Simulation summary

Q: What does r²SCAN give for Bi6IrO12 (space group R-3) (remark: without scattering by spins)?
A: The lattice contribution to the thermal conductivity along a at 300 K (Boltzmann transport, r2SCAN functional) is 1.59 W m-1 K-1, the κL along b at 300 K (r2SCAN, phonon BTE) is 1.59 W m-1 K-1, the c-axis κ_lat at 300 K from first-principles Boltzmann transport (r²SCAN) is 2.25 W m-1 K-1, the mean κ_lat at 300 K with no phonon–isotope scattering (r2SCAN phonon BTE) is 1.81 W m-1 K-1 and the r2SCAN Boltzmann-transport lattice thermal conductivity κl along the best-conducting direction at 300 K is 2.25 W m-1 K-1.

Task: estimate the r²SCAN+rVV10 result for PbCdSiS4 (space group P212121).
Answer: lattice contribution to the thermal conductivity along a at 300 K (Boltzmann transport, r2SCAN functional) 0.47 W m-1 K-1, κL along b at 300 K (r2SCAN, phonon BTE) 0.53 W m-1 K-1, c-axis κ_lat at 300 K from first-principles Boltzmann transport (r²SCAN) 0.55 W m-1 K-1, Λ at κ_cum/κL = 0.5 (r2SCAN phonon BTE, 300 K) 9.0 nm, mean κ_lat at 300 K with no phonon–isotope scattering (r2SCAN phonon BTE) 0.52 W m-1 K-1 and four-phonon contribution to the total scattering rate of heat-carrying phonons at 300 K (BTE, r2SCAN) 15.7 %

Task: estimate the r²SCAN+rVV10 result for WMoTe2S2 (space group Pmma).
Answer: lattice contribution to the thermal conductivity along a at 300 K (Boltzmann transport, r2SCAN functional) 2.38 W m-1 K-1, κL along b at 300 K (r2SCAN, phonon BTE) 40.51 W m-1 K-1, c-axis κ_lat at 300 K from first-principles Boltzmann transport (r²SCAN) 33.40 W m-1 K-1, Λ at κ_cum/κL = 0.5 (r2SCAN phonon BTE, 300 K) 144.7 nm, mean κ_lat at 300 K with no phonon–isotope scattering (r2SCAN phonon BTE) 27.06 W m-1 K-1 and four-phonon contribution to the total scattering rate of heat-carrying phonons at 300 K (BTE, r2SCAN) 2.0 %

Q: What does r²SCAN+rVV10 give for Er2HfS5 (space group C2/m)?
A: The lattice contribution to the thermal conductivity along a at 300 K (Boltzmann transport, r2SCAN functional) is 4.60 W m-1 K-1, the κL along b at 300 K (r2SCAN, phonon BTE) is 3.06 W m-1 K-1, the c-axis κ_lat at 300 K from first-principles Boltzmann transport (r²SCAN) is 2.29 W m-1 K-1, the Λ at κ_cum/κL = 0.5 (r2SCAN phonon BTE, 300 K) is 49.0 nm, the mean κ_lat at 300 K with no phonon–isotope scattering (r2SCAN phonon BTE) is 3.23 W m-1 K-1 and the four-phonon contribution to the total scattering rate of heat-carrying phonons at 300 K (BTE, r2SCAN) is 5.0 %.

Q: What does r²SCAN give for BeGaBO4 (space group R-3)?
A: The lattice contribution to the thermal conductivity along a at 300 K (Boltzmann transport, r2SCAN functional) is 11.35 W m-1 K-1, the κL along b at 300 K (r2SCAN, phonon BTE) is 11.35 W m-1 K-1, the c-axis κ_lat at 300 K from first-principles Boltzmann transport (r²SCAN) is 16.84 W m-1 K-1, the Λ at κ_cum/κL = 0.5 (r2SCAN phonon BTE, 300 K) is 105.1 nm, the mean κ_lat at 300 K with no phonon–isotope scattering (r2SCAN phonon BTE) is 13.31 W m-1 K-1 and the four-phonon contribution to the total scattering rate of heat-carrying phonons at 300 K (BTE, r2SCAN) is 2.9 %.

Task: estimate the r²SCAN+rVV10 result for Cu2Al2Te3Se (space group C2).
Answer: lattice contribution to the thermal conductivity along a at 300 K (Boltzmann transport, r2SCAN functional) 8.66 W m-1 K-1, κL along b at 300 K (r2SCAN, phonon BTE) 8.02 W m-1 K-1, c-axis κ_lat at 300 K from first-principles Boltzmann transport (r²SCAN) 8.49 W m-1 K-1, Λ at κ_cum/κL = 0.5 (r2SCAN phonon BTE, 300 K) 152.8 nm, mean κ_lat at 300 K with no phonon–isotope scattering (r2SCAN phonon BTE) 8.57 W m-1 K-1 and four-phonon contribution to the total scattering rate of heat-carrying phonons at 300 K (BTE, r2SCAN) 14.8 %

Q: What does r²SCAN give for CsNdW2O8 (space group C2/c)?
A: The lattice contribution to the thermal conductivity along a at 300 K (Boltzmann transport, r2SCAN functional) is 2.95 W m-1 K-1, the κL along b at 300 K (r2SCAN, phonon BTE) is 2.75 W m-1 K-1, the c-axis κ_lat at 300 K from first-principles Boltzmann transport (r²SCAN) is 3.35 W m-1 K-1, the Λ at κ_cum/κL = 0.5 (r2SCAN phonon BTE, 300 K) is 20.5 nm, the mean κ_lat at 300 K with no phonon–isotope scattering (r2SCAN phonon BTE) is 3.00 W m-1 K-1 and the four-phonon contribution to the total scattering rate of heat-carrying phonons at 300 K (BTE, r2SCAN) is 6.0 %.

Task: estimate the r²SCAN+rVV10 result for SnP2S6 (space group R3).
Answer: lattice contribution to the thermal conductivity along a at 300 K (Boltzmann transport, r2SCAN functional) 7.57 W m-1 K-1, κL along b at 300 K (r2SCAN, phonon BTE) 7.57 W m-1 K-1, c-axis κ_lat at 300 K from first-principles Boltzmann transport (r²SCAN) 1.51 W m-1 K-1, Λ at κ_cum/κL = 0.5 (r2SCAN phonon BTE, 300 K) 76.4 nm, mean κ_lat at 300 K with no phonon–isotope scattering (r2SCAN phonon BTE) 5.62 W m-1 K-1 and four-phonon contribution to the total scattering rate of heat-carrying phonons at 300 K (BTE, r2SCAN) 6.6 %

Q: What does r²SCAN give for Cu2InAlSe3S (space group P1)?
A: The lattice contribution to the thermal conductivity along a at 300 K (Boltzmann transport, r2SCAN functional) is 5.08 W m-1 K-1, the κL along b at 300 K (r2SCAN, phonon BTE) is 4.92 W m-1 K-1, the c-axis κ_lat at 300 K from first-principles Boltzmann transport (r²SCAN) is 5.15 W m-1 K-1, the Λ at κ_cum/κL = 0.5 (r2SCAN phonon BTE, 300 K) is 185.5 nm, the mean κ_lat at 300 K with no phonon–isotope scattering (r2SCAN phonon BTE) is 4.99 W m-1 K-1 and the four-phonon contribution to the total scattering rate of heat-carrying phonons at 300 K (BTE, r2SCAN) is 14.0 %.

Q: What does r²SCAN give for Ca3Si8P14 (space group P2_1/c)?
A: The lattice contribution to the thermal conductivity along a at 300 K (Boltzmann transport, r2SCAN functional) is 2.82 W m-1 K-1, the κL along b at 300 K (r2SCAN, phonon BTE) is 2.24 W m-1 K-1, the c-axis κ_lat at 300 K from first-principles Boltzmann transport (r²SCAN) is 3.75 W m-1 K-1, the Λ at κ_cum/κL = 0.5 (r2SCAN phonon BTE, 300 K) is 45.8 nm, the mean κ_lat at 300 K with no phonon–isotope scattering (r2SCAN phonon BTE) is 2.95 W m-1 K-1 and the four-phonon contribution to the total scattering rate of heat-carrying phonons at 300 K (BTE, r2SCAN) is 8.0 %.

Q: What does r²SCAN+rVV10 give for Tl4Si2Te5Se (space group P-1)?
A: The lattice contribution to the thermal conductivity along a at 300 K (Boltzmann transport, r2SCAN functional) is 0.28 W m-1 K-1, the κL along b at 300 K (r2SCAN, phonon BTE) is 0.20 W m-1 K-1, the c-axis κ_lat at 300 K from first-principles Boltzmann transport (r²SCAN) is 0.23 W m-1 K-1, the Λ at κ_cum/κL = 0.5 (r2SCAN phonon BTE, 300 K) is 12.3 nm, the mean κ_lat at 300 K with no phonon–isotope scattering (r2SCAN phonon BTE) is 0.24 W m-1 K-1 and the four-phonon contribution to the total scattering rate of heat-carrying phonons at 300 K (BTE, r2SCAN) is 22.0 %.

Q: What does r²SCAN give for CsCuGeSe3 (space group P222_1)?
A: The lattice contribution to the thermal conductivity along a at 300 K (Boltzmann transport, r2SCAN functional) is 1.35 W m-1 K-1, the κL along b at 300 K (r2SCAN, phonon BTE) is 0.89 W m-1 K-1, the c-axis κ_lat at 300 K from first-principles Boltzmann transport (r²SCAN) is 1.53 W m-1 K-1, the Λ at κ_cum/κL = 0.5 (r2SCAN phonon BTE, 300 K) is 22.0 nm, the mean κ_lat at 300 K with no phonon–isotope scattering (r2SCAN phonon BTE) is 1.28 W m-1 K-1 and the four-phonon contribution to the total scattering rate of heat-carrying phonons at 300 K (BTE, r2SCAN) is 10.5 %.

Q: What does r²SCAN give for Cs2PbGe (space group P-42c)?
A: The lattice contribution to the thermal conductivity along a at 300 K (Boltzmann transport, r2SCAN functional) is 0.18 W m-1 K-1, the κL along b at 300 K (r2SCAN, phonon BTE) is 0.18 W m-1 K-1, the c-axis κ_lat at 300 K from first-principles Boltzmann transport (r²SCAN) is 0.20 W m-1 K-1, the Λ at κ_cum/κL = 0.5 (r2SCAN phonon BTE, 300 K) is 19.3 nm, the mean κ_lat at 300 K with no phonon–isotope scattering (r2SCAN phonon BTE) is 0.19 W m-1 K-1 and the four-phonon contribution to the total scattering rate of heat-carrying phonons at 300 K (BTE, r2SCAN) is 8.8 %.

Task: estimate the r²SCAN+rVV10 result for La2ZrSe5 (space group Pnma).
Answer: lattice contribution to the thermal conductivity along a at 300 K (Boltzmann transport, r2SCAN functional) 1.17 W m-1 K-1, κL along b at 300 K (r2SCAN, phonon BTE) 1.99 W m-1 K-1, c-axis κ_lat at 300 K from first-principles Boltzmann transport (r²SCAN) 1.72 W m-1 K-1, Λ at κ_cum/κL = 0.5 (r2SCAN phonon BTE, 300 K) 17.9 nm, mean κ_lat at 300 K with no phonon–isotope scattering (r2SCAN phonon BTE) 1.65 W m-1 K-1 and four-phonon contribution to the total scattering rate of heat-carrying phonons at 300 K (BTE, r2SCAN) 11.0 %

Task: estimate the r²SCAN result for GeSi8As7 (space group P2/m).
Answer: lattice contribution to the thermal conductivity along a at 300 K (Boltzmann transport, r2SCAN functional) 14.80 W m-1 K-1, κL along b at 300 K (r2SCAN, phonon BTE) 52.17 W m-1 K-1, c-axis κ_lat at 300 K from first-principles Boltzmann transport (r²SCAN) 19.49 W m-1 K-1, Λ at κ_cum/κL = 0.5 (r2SCAN phonon BTE, 300 K) 306.5 nm, mean κ_lat at 300 K with no phonon–isotope scattering (r2SCAN phonon BTE) 25.56 W m-1 K-1 and four-phonon contribution to the total scattering rate of heat-carrying phonons at 300 K (BTE, r2SCAN) 6.0 %

Q: What does r²SCAN give for gamma-MnS (space group P6_3mc) (remark: without scattering by spins)?
A: The lattice contribution to the thermal conductivity along a at 300 K (Boltzmann transport, r2SCAN functional) is 16.51 W m-1 K-1, the κL along b at 300 K (r2SCAN, phonon BTE) is 16.51 W m-1 K-1, the c-axis κ_lat at 300 K from first-principles Boltzmann transport (r²SCAN) is 17.28 W m-1 K-1, the mean κ_lat at 300 K with no phonon–isotope scattering (r2SCAN phonon BTE) is 16.82 W m-1 K-1 and the r2SCAN Boltzmann-transport lattice thermal conductivity κl along the best-conducting direction at 300 K is 17.28 W m-1 K-1.